[PET-MAD-S 1.6 (machine-learned potential)] tetragonal RhPdZnAl (P4mm), under uniaxial strain of +3% in the [110] direction: volume = 13.8 Å³ per atom
[LDA] YTiS (P4/nmm): density of states within about 0.2 eV of the Fermi level = 1.111 states/eV per atom, spin polarisation near the Fermi level = -19.76 %, largest spin moment on one atom = 0.162 μB
[PBEsol] monoclinic Ba6Se3TeS2 (C2/m), (001) in-plane biaxial strain of -1% (remark: without LO-TO splitting): top optical phonon = 184 cm⁻¹
[PBEsol+DMFT] hexagonal CrSn2 (P6_222) (remark: not the ground state): largest lasting moment of a d shell in the paramagnet = 4.186 μB, largest instantaneous moment of a d shell = 4.297 μB
[WC] CaBiS2Br (C2/m), +2% biaxial strain in the (010) plane: volume = 27.3 Å³ per atom
[OFR2] orthorhombic Hf2MoTiN2 (Amm2): density of states within about 0.2 eV of the Fermi level = 0.512 states/eV per atom
[HSE06] orthorhombic SrPbHf2O6 (Imm2): volume = 13.8 Å³ per atom
[GLLB-SC] Ca2MgSe3 (P-3m1): hole mass (harmonic mean over directions) = 0.516 m_e
[MS-B86bl] spinel Ni2GeO4, under 16 GPa: largest spin moment on one atom = 1.640 μB [observed: Ni2GeO4 (spinel, Fd-3m) at ambient pressure: ordered moment 2.2 μB (for Ni, neutron diffraction)]
[optB86b-vdW] monoclinic HfSnSSe3 (Cm) (remark: doubtful): mean electron mass = 0.40 electron masses
[TM] tetragonal RbInF2Cl2 (P4/mmm): mean electron mass = 0.40 electron masses
[DD-RSH-CAM] monoclinic YTeF (C2/m): calculated band gap = 1.32 eV